| Crystal | System | Functional | Remark | Bader charge on O in the ground state [e] | QTAIM charge of O in the presence of the core hole, including the hole's charge [e] |
|---|---|---|---|---|---|
| SiO₂(101) (α-cristobalite, single SiOH: 4.9 nm⁻²) | surface O atom (bonded to Si, and to Hf of the adsorbate; 0.4 Å below the adsorbate-free surface's top heavy atom) beside the adsorbed product of the step O-Hf(NEtMe)2(OH)* + H2O → O-Hf(NEtMe)(OH)2* + HNEtMe (earlier: Hf(NEtMe)4 binds at O-H and loses NEtMe as HNEtMe, then H2O replaces the grafted group's NEtMe with OH, releasing HNEtMe), adsorption density 0.61 nm⁻² | r2SCAN on r2SCAN+rVV10 geometries | the product may have lower forms | -1.46 | -0.83 |